[MS-PBEl] Ta3WS6Te2 [P1], neutral S monovacancy (site 4 of 6), 24-atom supercell, referenced to the pure elements (remark: doubtful: it includes the strain energy of another functional's geometry): ΔE_f = 2.90 eV
[PET-OMat-S+D3(BJ) (machine-learned potential)] K2MgSnTe4 (potassium magnesium tin telluride) [I-42m], (100) surface, 4.3 Å slab: surface formation energy = 0.31 J/m²
[DFT (r2SCAN)] Ga15HgP8As8 [P1]: lattice constant a = 9.636 angstrom, b = 9.638 angstrom, c-axis lattice parameter = 9.650 angstrom
[v2-sregTM] ordered RuGe0.5Sn0.5 (110) [P4/mmm], 8.7 Å slab: N(E) within ~0.2 eV of E_F = 0.554 states/eV per atom